Computed values

gas-phase reaction Zr(N(CH3)2)4 → Zr(N(CH3)2)3 + N(CH3)2 by a collision-limit estimate on ωB97M-V//PBE0-D3(BJ) with Lindemann falloff (remark: not checked against measurements) -> lg(k_upper / s⁻¹) at 300 °C, 100 Pa of N2 -14.6
CHCHCHC* → CCHCHC* + H* on the Si/Ti-terminated C54-TiSi2(131) surface (lattice parameters a < b < c) by rev-vdW-DF2 (remark: this method missed its lab check) -> activation energy (Ea) relative to the adsorbed reactant state 1.00 eV
amorphous phase of In-Ga-Zn-O with 3:1:2 cation stoichiometry, O atom (bonded to 1 In, 2 Ga and 1 Zn; to 1 In, 1 Ga and 1 Zn without the defect; 2.70 Å from the defect) at interstitial H (charge -1; as H on metal; nearest metals Zn at 1.7 Å, Zn at 1.7 Å, In at 3.0 Å, In at 3.2 Å and Ga at 3.3 Å) by LAK on r2SCAN geometries (remark: such values missed their lab check; a learned potential made the glass; the structure isn't a minimum in HSE06; usually not the lowest form at this charge; includes a lasting rearrangement of the glass) -> C_Q(¹⁷O) -4.23 MHz
Al/Ni-terminated NiAl(110) with adsorbed Ni(CH2CHCH2)2 by detailed balance with unit sticking on optB88-vdW//rev-vdW-DF2 (remark: the same calculation in rev-vdW-DF2 missed its lab check on binding energies) -> log10(kd/s⁻¹) for desorption at 200 °C 7.5, log10(kd/s⁻¹) for desorption at 300 °C 9.3, log10(kd/s⁻¹) for desorption at 400 °C 10.5
gas-phase ligand exchange Ru(C2H5)Cp(CO)2 + Al(CH3)3 → Ru(CH3)Cp(CO)2 + Al(C2H5)(CH3)2 by transition-state theory with Eckart tunneling on r2SCAN-D4//ωB97X-D3(BJ) (remark: not checked against measurements; a lower saddle may exist) -> log10 rate constant (cm3 molecule-1 s-1, 100 °C, high-P limit) -34.1, log10 rate constant (cm3 molecule-1 s-1, 200 °C, high-P limit) -30.3, log10 rate constant (cm3 molecule-1 s-1, 300 °C, high-P limit) -27.8, log10 rate constant (cm3 molecule-1 s-1, 400 °C, high-P limit) -26.0
gas-phase ion-pair formation e⁻ + HfCl(OMe) → Hf(OMe)⁺ + Cl⁻ + e⁻ by r2SCAN-D4//ωB97X-D3(BJ) (remark: not checked against measurements; the spin-orbit correction may lower a closed shell slightly too much) -> 0 K thermochemical threshold energy 7.80 eV
CH2CHCH2-covered Ir(211), 1.09 nm² cell by rev-vdW-DF2 -> integral formation energy per adsorbate at 0.9 nm⁻², CH4(g)/H2(g) references 0.79 eV, integral formation energy per adsorbate at 1.8 nm⁻², CH4(g)/H2(g) references 0.84 eV, integral formation energy per adsorbate at 2.7 nm⁻², CH4(g)/H2(g) references 0.95 eV, integral formation energy per adsorbate at 3.7 nm⁻², CH4(g)/H2(g) references 1.28 eV, integral formation energy per adsorbate at 4.6 nm⁻², CH4(g)/H2(g) references 1.66 eV, integral formation energy per adsorbate at 5.5 nm⁻², CH4(g)/H2(g) references 1.97 eV
Ru (ruthenium metal) (No. 194), free-standing 3.05 nm thick (10-10) film, 26 atomic layers, both faces Ru-terminated and cut 0.78 Å above the next layer, 300 K, current along [1-210] by r2SCAN (remark: not checked against measurements; magnetic here, unlike the bulk, perhaps spuriously; functionals differ widely on its moments) -> width-normalized ballistic conductance at ΔEF = -0.2 eV 51.3 G₀/nm, width-normalized ballistic conductance at ΔEF = -0.1 eV 51.1 G₀/nm, width-normalized ballistic conductance at ΔEF = +0.1 eV 49.0 G₀/nm, width-normalized ballistic conductance at ΔEF = +0.2 eV 50.4 G₀/nm
beta-gallia, missing Ga atom (VGa), on the Ga site with 4 O neighbours at a mean 1.84 Å, net spin 1 μB at charge -2 and 0 μB at charge -3, in a metastable form at charge -3 by DD-r2SCAN (remark: one charge is never the lowest (negative U); an unsure charge correction; such values missed their lab check) -> free-to-bound emission linewidth at 0 K (electron capture in charge state -2) 0.59 eV
amorphous In-Ga-Zn oxide (In:Ga:Zn = 2:1:1), Ga atom (bonded to 4 O at 1.81 to 1.87 Å), defect-free, quenched sample 3 by HSE06 on r2SCAN geometries (remark: such values missed their lab check; a learned potential made the glass) -> ⁷¹Ga C_Q 12.9 MHz
2H-MoS2 (space group P63/mmc) with V replacing 4.17% of the Mo atoms (7.7×10²⁰ cm⁻³), bulk layered crystal, periodic array of neutral dopants, at the undoped r2SCAN+rVV10 lattice, no spin-orbit coupling by TASK on r2SCAN+rVV10 geometries (remark: the same calculation in HSE06 missed its lab check) -> optical effective mass of holes m*_opt 0.863 m0, ωp (unscreened) 1.11 eV
oxygen vacancy in amorphous In–Ga–O (In:Ga = 1:5), Fermi level at the conduction band minimum, against ½O2 by r2SCAN (remark: a learned potential made the glass; not checked against measurements) -> standard deviation of the formation energy over sites, charge state +2 0.75 eV, standard deviation of the formation energy over sites, charge state 0 0.33 eV